{"formula": "(101)-oriented α-cristobalite SiO₂ with 4.9 single surface silanol groups per square nanometer", "case": "etch step (*O)3Si(OCH3) + HCl(g) → (*O)3SiCl + CH3OH(g) (HCl replacing OCH3), 1.63 nm² supercell", "xc": "r²SCAN+rVV10", "shift in the out-of-plane dipole per cell relative to the pre-step surface (positive toward vacuum, after reaction and loss of any volatile product) [e Å]": -0.18}
{"formula": "(2×1)-reconstructed Si(100) surface with each dimer atom capped by a single Cl", "case": "etch step (*Si)2(*SiCl)Si• + XeF2(g) → (*Si)2(*SiCl)SiF + XeF(g) (the dangling bond taking F from XeF2), 1.18 nm² supercell", "xc": "r²SCAN+rVV10", "shift in the out-of-plane dipole per cell relative to the pre-step surface (positive toward vacuum, after reaction and loss of any volatile product) [e Å]": -0.08}